Relaxed structures from a DFT study of interstitial Cl near the interface of amorphous Al2O3 on amorphous InGaZnO4

They can include metastable forms and reference structures, such as a clean host or a free molecule. Learned potentials proposed many of the starting structures, and made any amorphous part.

A periodic cell (Al52ClGa20In20O158Zn20, charge +1), relaxed in r2SCAN:
271
Lattice="11 0 0 0 11 0 0 0 25.6374" pbc="T T T"
O 7.575 9.492 0.216
O 0.279 9.921 0.232
Ga 8.309 3.763 0.309
In 2.578 3.951 0.505
Zn 6.967 0.265 0.702
Zn 3.554 0.547 0.683
O 5.707 7.193 0.661
In 9.414 9.103 1.033
Ga 5.693 5.306 1.074
O 8.978 5.336 1.098
In 3.582 7.523 1.083
O 1.396 7.733 1.142
O 5.837 3.237 1.171
In 10.958 6.149 1.17
O 3.84 5.393 1.329
O 9.094 2.667 1.598
Zn 10.996 2.896 1.635
O 3.335 9.838 1.626
O 0.41 0.971 1.737
O 3.087 2.198 1.662
Zn 1.458 9.666 1.836
O 0.943 4.471 2.173
O 5.819 0.301 2.367
O 8.772 10.635 2.426
O 9.629 7.566 2.514
Ga 5.772 2.136 2.57
O 6.388 5.563 2.862
Zn 8.439 5.841 2.943
Ga 10.344 0.323 3.073
O 4.289 7.711 3.091
Ga 2.826 2.026 3.456
Zn 8.846 2.905 3.488
O 0.379 9.751 3.483
In 4.233 9.896 3.528
O 1.014 6.709 3.687
O 7.146 2.139 3.811
O 4.578 2.708 3.895
Ga 10.721 8.001 3.941
Zn 4.968 4.72 3.951
Ga 1.318 4.874 3.97
In 7.344 10.94 4.086
O 9.38 4.568 4.241
Zn 2.837 7.12 4.216
O 2.884 0.39 4.253
In 6.016 7.338 4.288
O 1.612 3.021 4.362
O 10.095 1.493 4.474
O 5.998 9.405 4.478
O 3.192 5.205 4.571
O 7.928 6.907 4.945
O 2.889 8.821 5.095
Zn 1.534 10.178 5.061
O 8.752 10.091 5.418
Ga 5.724 2.475 5.478
O 6.167 4.281 5.532
Zn 0.119 2.977 5.654
O 10.659 8.172 5.742
O 6.574 0.932 5.898
O 0.855 4.94 5.911
In 8.291 5.011 5.931
O 5.047 6.835 6.13
In 9.734 0.571 6.447
In 2.791 4.112 6.404
In 8.663 8.258 6.508
O 4.15 2.418 6.588
Zn 0.292 6.583 6.71
O 0.767 10.762 6.759
In 3.815 8.293 6.892
Zn 2.739 0.957 6.985
O 9.733 2.656 7.031
O 1.51 2.558 7.162
O 4.076 10.41 7.207
Zn 5.69 5.401 7.344
O 9.412 6.338 7.317
O 1.692 7.725 7.629
In 6.337 10.864 7.596
O 7.024 8.847 7.654
O 7.47 4.485 7.784
Ga 0.754 9.33 7.953
O 8.425 0.445 8.117
O 4.001 4.57 8.11
In 8.089 2.591 8.501
Ga 4.383 2.687 8.537
O 6.086 1.96 8.612
O 10.082 9.06 8.725
In 0.237 3.047 8.768
O 3.273 1.166 9.034
Zn 8.652 5.568 8.971
O 4.178 8.337 8.985
Ga 3.847 10.243 9.113
O 5.926 6.11 9.29
O 1.946 9.766 9.391
In 6.306 8.164 9.46
O 10.923 1.173 9.62
Zn 2.176 7.637 9.593
O 5.651 10.501 9.617
O 9.45 3.84 9.656
O 1.628 3.905 10.045
In 9.357 10.895 9.952
Zn 1.642 0.558 10.079
Ga 4.499 5.238 10.08
O 8.309 7.063 10.195
Ga 9.957 7.948 10.331
O 4.471 3.364 10.352
O 0.427 6.896 10.421
Zn 6.099 1.267 10.502
O 8.073 1.495 10.575
O 3.101 6.384 10.699
Ga 2.855 3.026 11.196
O 9.96 9.493 11.391
O 6.44 9.016 11.461
In 1.117 5.296 11.624
Zn 7.202 6.008 11.611
O 2.248 1.378 11.692
In 9.149 2.861 11.681
O 5.245 5.665 11.872
O 3.633 9.213 11.864
Ga 4.205 7.298 11.972
O 5.296 1.19 12.233
O 10.964 3.444 12.362
O 8.1 4.52 12.387
O 6.085 7.902 12.364
Zn 5.16 10.303 12.401
O 2.729 4.198 12.592
O 10.227 0.778 12.859
Ga 0.979 1.416 12.986
Ga 10.574 9.857 13.169
Cl 8.69 7.483 13.27
Ga 2.472 9.026 13.318
O 0.711 8.325 13.437
Zn 4.308 4.777 13.46
O 3.322 7.247 13.543
O 0.418 5.619 13.618
Ga 5.988 1.998 13.688
O 7.853 2.157 13.734
O 1.471 10.694 13.794
O 5.892 3.798 14.026
Al 7.76 4.057 14.066
Ga 6.843 8.375 14.105
O 6.308 10.112 14.129
Al 0.063 3.975 14.15
O 0.978 2.468 14.415
Al 0.618 7.001 14.643
O 9.579 9.97 14.728
In 9.303 1.089 14.903
O 9.425 3.768 14.893
O 7.466 5.531 15.11
O 3.192 9.236 15.081
O 5.335 1.418 15.366
O 4.142 5.642 15.383
Al 3.665 7.461 15.362
O 5.724 7.54 15.354
Al 1.972 10.421 15.579
O 1.983 6.74 15.699
Al 6.184 10.902 15.72
O 10.274 7.223 15.771
O 3.088 3.373 15.852
Al 5.829 5.647 15.902
Al 1.438 2.496 16.135
O 0.68 4.255 16.067
Al 2.467 5.031 16.1
Al 8.689 6.453 16.077
Al 9.88 8.961 16.19
O 7.81 0.313 16.273
O 2.269 0.956 16.293
O 8.138 8.22 16.264
O 0.574 9.619 16.35
Al 4.614 2.724 16.425
O 10.551 1.864 16.541
Al 9.822 3.56 16.722
O 5.758 4.056 16.823
O 5.554 9.71 16.84
Al 6.52 8.166 17.012
O 8.948 5.126 17.242
O 8.091 2.796 17.288
O 3.94 7.645 17.319
O 6.661 6.342 17.445
Al 7.289 4.312 17.674
O 2.781 10.161 17.743
Al 7.89 1.144 17.831
O 4.314 1.888 17.933
O 2.524 5.197 17.869
Al 4.213 9.281 17.893
O 1.57 2.558 18.067
Al 1.051 9.579 18.061
Al 2.663 1.019 18.157
Al 2.731 6.854 18.377
O 10.155 9.083 18.423
O 10.352 3.501 18.53
Al 10.896 1.766 18.648
O 1.379 7.948 18.582
O 6.484 0.508 18.681
Al 1.177 4.283 18.677
O 0.877 0.182 18.823
O 9.33 0.796 18.777
O 6.789 8.474 18.757
O 0.145 5.734 18.908
Al 9.483 5.035 19.24
Al 7.229 6.754 19.21
O 8.969 6.829 19.344
Al 10.713 7.424 19.264
O 7.495 4.727 19.383
Al 5.119 1.492 19.5
Al 9.489 10.264 19.634
O 4.58 9.316 19.665
Al 6.397 9.948 19.832
O 3.346 0.874 19.912
O 3.47 6.723 19.976
O 0.464 1.897 20.447
O 1.899 4.222 20.365
O 5.959 6.37 20.39
O 5.994 2.786 20.468
O 8.018 10.157 20.528
Al 0.993 0.18 20.713
Al 6.159 4.603 20.822
Al 4.86 7.746 20.783
O 5.577 0.334 20.909
O 2.086 9.743 20.85
O 9.789 4.702 20.963
O 0.118 7.476 20.996
Al 3.772 10.453 20.975
Al 2.96 5.458 21.09
O 10.476 10.315 21.053
Al 1.302 2.978 21.494
O 6.225 8.764 21.486
O 4.388 4.556 21.659
Al 6.608 1.647 21.838
Al 0.066 5.782 21.826
Al 1.674 8.167 21.779
O 3.624 8.246 22.026
O 1.832 6.279 22.17
Al 7.609 9.611 22.162
O 8.273 2.336 22.259
O 7.199 4.846 22.323
Al 8.882 4.187 22.407
O 1.003 0.457 22.527
O 2.697 2.439 22.513
O 0.453 3.972 22.648
O 3.874 10.922 22.781
Al 4.145 3.352 22.935
Al 10.619 10.229 22.862
O 7.003 0.099 23.028
O 9.081 9.076 23.002
O 5.615 2.384 23.142
O 9.798 5.938 23.102
Al 2.47 0.838 23.315
O 0.78 8.852 23.277
O 5.035 6.442 23.606
Al 6.589 5.763 23.72
Al 4.155 7.913 23.653
Al 9.29 7.459 23.775
Al 5.36 10.833 23.764
Al 8.71 1.718 23.881
O 10.009 0.532 24.183
O 9.324 3.542 24.212
O 7.59 7.171 24.201
Al 0.111 3.944 24.34
O 5.366 9.126 24.263
O 4.064 3.475 24.698
O 2.838 8.057 24.78
O 2.15 0.53 24.975
Al 5.719 2.643 25.032
Al 1.053 8.399 25.018
O 6.705 4.616 25.107
O 7.509 1.958 25.19
O 1.005 5.161 25.219
O 10.28 7.665 25.234
Al 6.566 8.226 25.209
O 5.206 0.812 25.251
O 0.6 2.583 25.346
Al 0.444 0.751 25.5

A periodic cell (Al52ClGa20In20O158Zn20, net moment 1 μB), relaxed in r2SCAN:
271
Lattice="11 0 0 0 11 0 0 0 25.6374" pbc="T T T"
O 7.576 9.49 0.229
Ga 8.313 3.772 0.312
O 0.289 9.934 0.251
In 2.582 3.964 0.495
Zn 6.959 0.262 0.701
Zn 3.558 0.563 0.698
O 5.721 7.2 0.676
In 9.419 9.113 1.043
Ga 5.7 5.311 1.075
O 8.979 5.351 1.093
In 3.593 7.532 1.085
O 1.405 7.74 1.148
O 5.845 3.246 1.175
In 10.96 6.163 1.173
O 3.846 5.402 1.321
O 9.102 2.686 1.604
Zn 0.006 2.916 1.644
O 3.348 9.845 1.625
O 0.416 0.992 1.745
O 3.09 2.222 1.663
Zn 1.471 9.667 1.85
O 0.943 4.498 2.184
O 5.829 0.316 2.371
O 8.788 10.639 2.439
O 9.644 7.575 2.53
Ga 5.798 2.15 2.581
O 6.4 5.571 2.865
Zn 8.45 5.849 2.943
Ga 10.36 0.333 3.081
O 4.295 7.721 3.093
Ga 2.842 2.052 3.458
Zn 8.868 2.917 3.5
O 0.396 9.764 3.495
In 4.252 9.909 3.524
O 1.037 6.738 3.714
O 7.17 2.146 3.817
O 4.597 2.723 3.898
Zn 4.988 4.732 3.971
Ga 1.333 4.897 3.978
Ga 10.729 8.017 3.964
In 7.361 10.952 4.101
O 2.899 0.404 4.224
O 9.387 4.591 4.241
Zn 2.862 7.142 4.254
In 6.035 7.35 4.28
O 1.618 3.038 4.36
O 10.107 1.505 4.477
O 6.018 9.412 4.464
O 3.207 5.218 4.57
O 7.939 6.935 4.969
O 2.927 8.855 5.114
Zn 1.565 10.208 5.064
O 8.761 10.102 5.438
Ga 5.732 2.483 5.496
O 6.189 4.288 5.538
Zn 0.143 2.994 5.669
O 10.668 8.199 5.763
O 6.559 0.923 5.894
O 0.872 4.958 5.917
In 8.304 5.033 5.937
O 5.051 6.855 6.11
In 2.812 4.143 6.419
In 9.75 0.589 6.456
O 4.157 2.438 6.591
In 8.669 8.284 6.558
Zn 0.316 6.605 6.721
O 0.786 10.789 6.752
In 3.862 8.328 6.914
Zn 2.759 0.992 7.03
O 9.753 2.673 7.028
O 1.526 2.58 7.172
O 4.111 10.457 7.229
O 9.432 6.357 7.315
Zn 5.707 5.457 7.359
O 1.725 7.741 7.625
In 6.36 10.89 7.634
O 7.031 8.873 7.725
O 7.487 4.509 7.792
Ga 0.771 9.34 7.933
O 8.443 0.473 8.115
O 4.028 4.6 8.093
In 8.12 2.631 8.505
Ga 4.425 2.741 8.544
O 6.102 1.952 8.587
O 10.103 9.067 8.711
In 0.283 3.063 8.795
Zn 8.678 5.595 8.97
O 4.194 8.382 8.998
O 3.301 1.223 9.074
Ga 3.854 10.281 9.124
O 5.963 6.185 9.25
O 1.955 9.815 9.348
O 9.53 3.908 9.641
Zn 2.243 7.67 9.6
In 6.352 8.248 9.593
O 10.925 1.198 9.669
O 5.648 10.501 9.709
In 9.33 10.932 9.98
Zn 1.645 0.561 10.118
O 1.716 3.888 10.053
Ga 4.607 5.321 10.143
O 8.375 7.078 10.206
Ga 10.034 7.941 10.297
O 4.57 3.447 10.351
O 0.506 6.887 10.39
Zn 6.167 1.288 10.509
O 8.084 1.667 10.504
O 3.193 6.441 10.737
Ga 2.967 3.014 11.198
O 7.962 9.878 11.219
O 10.218 9.475 11.379
In 1.232 5.303 11.611
Zn 7.325 6.016 11.646
O 2.308 1.379 11.716
In 9.224 2.892 11.67
O 5.858 8.51 11.687
O 3.351 9.326 11.831
O 5.401 5.848 11.9
Ga 4.312 7.466 11.945
O 5.215 1.292 12.17
Zn 4.735 10.487 12.337
O 0.066 3.389 12.353
O 8.22 4.539 12.416
O 2.838 4.219 12.566
O 10.227 0.825 12.808
Ga 7.2 9.213 12.8
Ga 0.969 1.498 12.944
Cl 8.447 7.495 13.231
Ga 10.694 9.918 13.165
Zn 4.384 4.9 13.436
Ga 2.426 8.972 13.387
O 3.446 7.307 13.523
O 0.692 8.286 13.482
O 0.44 5.582 13.569
Ga 5.971 2.011 13.658
O 7.835 2.142 13.685
O 1.398 10.7 13.83
O 5.923 3.815 13.945
O 6.245 10.287 13.902
Al 7.774 4.045 14.064
Al 0.09 3.958 14.16
O 1.012 2.462 14.43
Al 0.614 6.934 14.635
O 9.485 9.968 14.559
In 9.299 1.133 14.872
O 9.445 3.683 14.87
O 7.494 5.48 15.138
O 3.137 9.232 15.118
O 5.323 1.433 15.336
O 4.124 5.583 15.349
Al 3.758 7.457 15.377
O 5.639 7.489 15.482
O 10.201 7.174 15.642
Al 1.912 10.395 15.643
Al 6.174 10.885 15.6
O 2.004 6.726 15.652
O 3.074 3.351 15.892
Al 5.827 5.7 15.879
Al 9.813 8.924 15.965
O 0.67 4.258 16.051
Al 2.485 5.024 16.093
O 7.791 0.311 16.206
Al 1.439 2.492 16.153
Al 8.612 6.471 16.164
O 2.236 0.939 16.312
Al 4.616 2.727 16.434
O 8.209 8.251 16.4
O 0.438 9.626 16.37
O 10.552 1.852 16.544
Al 9.827 3.551 16.721
O 5.742 4.076 16.819
O 5.512 9.76 16.772
Al 6.508 8.208 16.895
O 8.082 2.792 17.251
O 9 5.11 17.257
O 6.795 6.311 17.427
O 3.888 7.642 17.355
Al 7.296 4.33 17.644
O 2.709 10.122 17.727
Al 7.879 1.13 17.784
O 4.302 1.864 17.93
O 2.49 5.199 17.867
Al 4.188 9.286 17.855
O 1.56 2.555 18.081
Al 0.953 9.554 18.102
Al 2.635 0.998 18.163
Al 2.7 6.852 18.39
O 10.351 3.492 18.54
O 1.345 7.921 18.592
O 10.2 9.085 18.647
O 6.486 0.508 18.673
Al 10.885 1.762 18.655
Al 1.167 4.279 18.7
O 6.713 8.482 18.698
O 0.864 0.189 18.846
O 9.308 0.799 18.77
O 0.137 5.723 18.995
Al 7.22 6.796 19.169
Al 9.463 5.019 19.258
Al 10.689 7.428 19.332
O 7.502 4.674 19.38
O 8.949 6.814 19.381
Al 5.111 1.481 19.491
O 4.549 9.327 19.65
Al 9.473 10.3 19.691
Al 6.377 9.946 19.797
O 3.331 0.861 19.914
O 3.454 6.717 19.985
O 5.954 6.363 20.344
O 1.92 4.208 20.378
O 0.458 1.909 20.465
O 5.972 2.775 20.476
O 7.983 10.147 20.528
Al 0.975 0.193 20.739
Al 4.848 7.741 20.749
Al 6.175 4.6 20.788
O 5.565 0.323 20.904
O 2.052 9.744 20.875
O 9.778 4.684 20.99
Al 3.752 10.438 20.973
Al 2.963 5.455 21.102
O 0.095 7.475 21.064
O 10.428 10.401 21.125
Al 1.317 2.975 21.505
O 6.21 8.739 21.477
O 4.401 4.569 21.669
Al 6.596 1.634 21.83
Al 0.065 5.767 21.843
Al 1.661 8.165 21.801
O 3.622 8.252 22.019
O 1.836 6.276 22.185
Al 7.59 9.594 22.156
O 8.26 2.328 22.268
O 7.189 4.848 22.318
Al 8.86 4.171 22.412
O 2.716 2.439 22.52
O 1.008 0.476 22.56
O 0.478 3.975 22.66
O 3.872 10.915 22.788
Al 4.161 3.356 22.931
Al 10.611 10.248 22.899
O 6.996 0.089 23.027
O 9.066 9.075 23.016
O 5.618 2.372 23.149
O 9.809 5.923 23.139
Al 2.483 0.846 23.328
O 0.776 8.869 23.301
O 5.033 6.449 23.633
Al 4.158 7.922 23.645
Al 6.586 5.765 23.715
Al 9.296 7.458 23.779
Al 5.358 10.835 23.765
Al 8.702 1.714 23.889
O 10.004 0.537 24.214
O 9.321 3.534 24.213
O 7.592 7.167 24.203
Al 0.104 3.962 24.342
O 5.373 9.129 24.267
O 4.075 3.482 24.698
O 2.844 8.069 24.782
O 2.159 0.549 24.992
Al 5.722 2.644 25.035
Al 1.059 8.412 25.03
O 6.71 4.618 25.104
O 7.508 1.956 25.2
O 1.005 5.174 25.226
O 10.281 7.679 25.246
Al 6.571 8.225 25.209
O 5.206 0.813 25.257
O 0.601 2.602 25.353
Al 0.452 0.768 25.514

A periodic cell (Al52ClGa20In20O158Zn20, charge +1), relaxed in r2SCAN:
271
Lattice="11 0 0 0 11 0 0 0 25.6374" pbc="T T T"
O 7.587 9.493 0.24
Ga 8.319 3.768 0.305
O 0.295 9.932 0.263
In 2.596 3.974 0.503
Zn 6.966 0.259 0.736
Zn 3.565 0.563 0.715
O 5.734 7.197 0.691
Ga 5.71 5.309 1.091
O 8.99 5.349 1.087
In 3.607 7.538 1.103
In 9.424 9.117 1.065
O 5.857 3.254 1.186
In 10.969 6.169 1.176
O 1.416 7.739 1.16
O 3.857 5.406 1.341
O 9.117 2.714 1.621
O 3.344 9.849 1.65
O 3.095 2.228 1.671
Zn 0.027 2.919 1.658
O 0.412 0.992 1.758
Zn 1.467 9.661 1.871
O 0.948 4.516 2.183
O 5.824 0.332 2.395
O 8.771 10.657 2.448
Ga 5.787 2.166 2.596
O 9.624 7.576 2.554
O 6.41 5.578 2.89
Zn 8.452 5.846 2.933
Ga 10.347 0.344 3.093
O 4.306 7.724 3.115
Ga 2.835 2.076 3.468
Zn 8.858 2.924 3.514
O 0.369 9.763 3.504
In 4.247 9.923 3.548
O 1.014 6.757 3.733
O 7.154 2.176 3.841
O 4.588 2.761 3.905
Zn 4.977 4.764 3.99
Ga 1.322 4.915 3.981
Ga 10.696 8.024 4.002
In 7.354 10.966 4.128
O 2.898 0.432 4.247
O 9.373 4.608 4.242
O 1.587 3.053 4.343
Zn 2.846 7.162 4.25
In 6.053 7.369 4.304
O 10.079 1.514 4.487
O 6.011 9.426 4.484
O 3.192 5.239 4.585
O 7.934 6.966 5.051
O 2.916 8.869 5.116
Zn 1.554 10.226 5.05
Ga 5.715 2.501 5.5
O 8.744 10.105 5.473
O 6.185 4.311 5.582
Zn 0.11 3.009 5.655
O 10.655 8.216 5.809
O 6.517 0.931 5.897
O 0.85 4.976 5.915
In 8.315 5.046 5.955
O 5.041 6.854 6.123
In 2.788 4.19 6.438
In 9.714 0.61 6.485
O 4.118 2.476 6.573
Zn 0.308 6.609 6.744
In 8.654 8.319 6.659
O 0.757 10.812 6.725
In 3.86 8.335 6.917
Zn 2.692 1.027 6.969
O 9.699 2.71 7.011
O 1.478 2.62 7.142
O 4.085 10.487 7.186
O 9.436 6.341 7.334
Zn 5.731 5.498 7.375
O 1.726 7.73 7.615
In 6.309 10.92 7.652
O 7.475 4.546 7.834
O 6.946 8.908 7.762
Ga 0.707 9.308 7.85
O 8.396 0.486 8.136
O 4.046 4.627 8.108
In 8.107 2.631 8.528
Ga 4.375 2.733 8.514
O 6.069 1.962 8.558
O 10.043 9.01 8.627
In 0.26 3.055 8.79
O 3.171 1.283 9.009
Zn 8.701 5.602 9
O 4.127 8.427 9.007
Ga 3.711 10.345 9.039
O 5.945 6.275 9.262
O 1.866 9.838 9.266
O 9.519 3.908 9.647
Zn 2.253 7.73 9.633
O 10.803 1.215 9.662
In 6.401 8.37 9.704
O 5.399 10.599 9.788
O 1.709 3.889 10.025
Zn 1.486 0.511 10.126
Ga 4.608 5.304 10.089
In 9.23 10.893 10.054
O 8.443 7.048 10.247
O 4.571 3.419 10.33
Ga 10.072 7.997 10.316
O 0.54 6.901 10.357
Zn 6.104 1.398 10.506
O 8.019 1.7 10.533
O 3.189 6.401 10.711
O 7.726 9.776 10.924
Ga 2.944 2.981 11.144
O 10.443 9.544 11.289
In 1.211 5.295 11.582
O 2.268 1.353 11.662
In 9.24 2.862 11.681
Zn 7.376 6.035 11.695
O 3.177 9.231 11.723
O 5.699 8.556 11.75
Zn 4.607 10.453 11.845
O 5.417 5.807 11.886
Ga 4.26 7.41 11.948
O 5.151 1.233 12.156
O 0.079 3.413 12.335
O 8.213 4.512 12.425
O 2.875 4.21 12.519
Ga 7.164 9.381 12.634
O 10.227 0.85 12.798
Ga 0.989 1.458 12.958
Ga 10.712 9.89 13.097
Cl 8.34 7.601 13.224
Zn 4.448 4.808 13.4
Ga 2.428 8.973 13.373
O 3.424 7.29 13.53
O 0.703 8.277 13.502
O 0.502 5.569 13.563
Ga 6.007 1.828 13.651
O 7.86 2.112 13.697
O 1.404 10.702 13.824
O 5.922 3.691 13.914
O 6.461 10.45 13.904
Al 0.103 3.954 14.142
Al 7.767 3.989 14.063
O 1.064 2.479 14.405
O 9.544 9.964 14.529
Al 0.65 6.921 14.629
In 9.316 1.089 14.872
O 9.463 3.686 14.863
O 7.48 5.442 15.125
O 3.137 9.218 15.112
O 4.143 5.543 15.307
O 5.376 1.401 15.381
Al 3.757 7.447 15.367
O 5.636 7.463 15.493
O 10.213 7.147 15.602
Al 1.911 10.382 15.628
Al 6.259 10.864 15.619
O 2.025 6.708 15.674
O 3.099 3.329 15.898
Al 5.829 5.682 15.89
Al 9.831 8.901 15.915
Al 1.446 2.479 16.147
O 0.691 4.246 16.051
Al 2.497 5.003 16.09
Al 8.631 6.444 16.115
O 7.867 0.279 16.258
O 2.243 0.924 16.311
Al 4.648 2.698 16.432
O 8.233 8.22 16.386
O 0.447 9.607 16.374
O 10.578 1.849 16.531
Al 9.845 3.546 16.709
O 5.755 4.062 16.821
O 5.55 9.738 16.766
Al 6.536 8.186 16.897
O 9.019 5.112 17.249
O 8.107 2.791 17.256
O 6.799 6.295 17.433
O 3.904 7.636 17.351
Al 7.313 4.328 17.64
O 2.73 10.114 17.736
Al 7.911 1.133 17.807
Al 4.214 9.282 17.845
O 4.314 1.854 17.937
O 2.502 5.189 17.869
O 1.579 2.543 18.083
Al 0.966 9.548 18.101
Al 2.654 0.987 18.167
Al 2.716 6.847 18.381
O 10.375 3.494 18.536
O 1.353 7.907 18.587
O 6.507 0.507 18.682
Al 10.909 1.758 18.664
Al 1.193 4.259 18.703
O 6.745 8.472 18.702
O 10.219 9.083 18.675
O 9.334 0.813 18.801
O 0.885 0.182 18.852
O 0.161 5.711 19.037
Al 7.235 6.783 19.17
Al 9.47 5 19.266
Al 10.701 7.43 19.322
O 7.523 4.67 19.38
O 8.972 6.801 19.396
Al 5.126 1.479 19.494
O 4.573 9.323 19.648
Al 9.492 10.305 19.706
Al 6.399 9.94 19.797
O 3.342 0.862 19.925
O 3.469 6.714 19.98
O 5.969 6.357 20.348
O 1.937 4.199 20.383
O 0.478 1.905 20.472
O 5.984 2.773 20.483
O 8 10.147 20.541
Al 1.001 0.186 20.745
Al 6.188 4.595 20.794
Al 4.865 7.739 20.751
O 5.579 0.319 20.909
O 2.082 9.739 20.885
O 9.781 4.671 21.003
Al 3.782 10.446 20.976
Al 2.985 5.447 21.091
O 0.127 7.457 21.062
O 10.457 10.384 21.134
Al 1.34 2.963 21.518
O 6.224 8.735 21.483
O 4.413 4.566 21.676
Al 6.602 1.628 21.837
Al 1.7 8.179 21.819
Al 0.071 5.735 21.865
O 3.638 8.228 22.032
O 1.839 6.276 22.164
Al 7.602 9.591 22.167
O 8.267 2.317 22.273
O 7.197 4.843 22.324
Al 8.854 4.144 22.42
O 2.734 2.434 22.534
O 1.029 0.472 22.566
O 0.501 3.978 22.665
O 3.891 10.906 22.798
Al 4.176 3.355 22.944
Al 10.627 10.249 22.911
O 7.011 0.088 23.041
O 9.083 9.07 23.021
O 9.821 5.931 23.143
O 5.631 2.369 23.161
Al 2.502 0.839 23.342
O 0.791 8.861 23.306
O 5.042 6.438 23.649
Al 6.598 5.762 23.725
Al 4.176 7.917 23.662
Al 9.305 7.459 23.796
Al 5.373 10.832 23.784
Al 8.702 1.694 23.895
O 10.017 0.532 24.218
O 9.332 3.528 24.209
O 7.602 7.165 24.215
Al 0.116 3.952 24.35
O 5.388 9.123 24.279
O 4.088 3.485 24.709
O 2.857 8.066 24.793
O 2.168 0.542 25.004
Al 5.732 2.642 25.049
Al 1.072 8.413 25.045
O 6.724 4.615 25.111
O 7.522 1.956 25.217
O 1.016 5.173 25.223
Al 6.586 8.223 25.226
O 5.218 0.812 25.274
O 10.29 7.681 25.261
O 0.608 2.597 25.364
Al 0.461 0.766 25.526
